Simulation summary

kappa-Al2O3 by r2SCAN meta-GGA -> average phonon frequency of the Al atoms 440 cm⁻¹, average phonon frequency of the O atoms 532 cm⁻¹
SrCu2O3 [Cmmm, no. 65] by r2SCAN meta-GGA -> average phonon frequency of the Sr atoms 141 cm⁻¹, average phonon frequency of the Cu atoms 220 cm⁻¹, average phonon frequency of the O atoms 381 cm⁻¹
Sb2Se3 [P21/c] by r²SCAN+rVV10 -> average phonon frequency of the Sb atoms 111 cm⁻¹, average phonon frequency of the Se atoms 127 cm⁻¹
ZnSeO3 [Pbca, no. 61] by r2SCAN meta-GGA -> average phonon frequency of the Zn atoms 171 cm⁻¹, average phonon frequency of the Se atoms 260 cm⁻¹, average phonon frequency of the O atoms 440 cm⁻¹